Calculated properties

With LAK on r²SCAN geometries, we obtain for an In atom (neighbours O at 2.03, 2.11 and 2.18 Å; H at 1.77 Å; nearest metal In at 3.06 Å; 1.77 Å from the defect) at an O vacancy with one H 2.5 Å away (charge 0; as H on metal; the missing O was bonded to 3 In; the metals nearest to the vacant site are In at 2.1 Å, In at 2.1 Å, In at 2.2 Å, Zn at 2.9 Å and Ga at 3.5 Å) in amorphous InGaZnO4 (cooled at 3 K/ps) (remark: a learned potential made the glass; it may ionize in a larger cell; this form is never the stable one in HSE06) a site-projected s spin magnetisation (PAW sphere) of 0.012 electrons, an on-site p spin magnetisation within the PAW radius of 0.026 electrons and an on-site d spin population (PAW sphere) of 0.010 electrons.